Simulation summary

Formula  Symmetry  Case  Method  Result
Ca2Zn3Pb6  Cmcm  -  r²SCAN  magnetic moment 0.00 μB per atom
Co3Si  P63/mmc  -  r²SCAN  largest atom-resolved magnetic moment 1.43 μ_B; spontaneous magnetization 1.09 T; Fermi-level spin polarization magnitude 28 %; E(lowest non-FM order) − E(FM) 15 meV per magnetic atom
Ca2AsF  Pmmn  -  r²SCAN  magnetic moment 0.00 μB per atom
CdPuO4  Cmmm  (0 1 0) face  r²SCAN  γ_surf 0.52 J/m2